Simulation summary

Compound & Symmetry & Method & net magnetization [μB per atom] \\
\hline
Cr1 Hg2 O4 & Fd$\bar{3}$m, No. 227 & r²SCAN+U & 0.00 \\
Cr5MnB4 & P4/m & DFT-PBE & 0.00 \\
Bi2 Sr1 Te4 & R$\bar{3}$m, No. 166 & r²SCAN+rVV10 & 0.00 \\
Pd3 Sb1 & I4/mmm, No. 139 & DFT-r2SCAN & 0.00 \\
Co2 Fe1 S4 & Imma, No. 74 & DFT-r2SCAN & 0.23 \\
Br9 Cs3 Ti2 & P6$_{3}$/mmc, No. 194 & r²SCAN+U+rVV10 & 0.00 \\
ZnZrF6 & Fm-3m & DFT-r2SCAN & 0.00 \\
NaPtBi & P213 & DFT-r2SCAN & 0.00 \\
Ba1 Ca2 F6 & I4/mmm, No. 139 & DFT-r2SCAN & 0.00 \\
Cu4 Na1 S4 & R$\bar{3}$m, No. 166 & DFT-r2SCAN & 0.00 \\
B2 Co1 Fe3 & Fmm2, No. 42 & DFT-PBE & 1.07 \\
Au1 Li1 O2 & C2/m, No. 12 & DFT-PBE & 0.00 \\
B1 Co3 Mn3 P2 & P$\bar{6}$2m, No. 189 & DFT-r2SCAN & 1.31 \\
Cl6 Rb1 V1 & F$\bar{4}$3m, No. 216 & DFT-r2SCAN & 0.00 \\
Bi1 Pt3 Se5 & R3, No. 146 & DFT-r2SCAN & 0.00 \\
Sr2CdBr6 & R-3m & vdW-DF3-opt2 & 0.00 \\